CdClI (space group P3m1); HSE06 hybrid DFT; calculated Eg: 3.01 eV
germanium diselenide (space group C2221); r2SCAN meta-GGA; calculated Eg: 1.50 eV [lab value: GeSe2 (amorphous): optical gap = 2.1 eV (298 K)]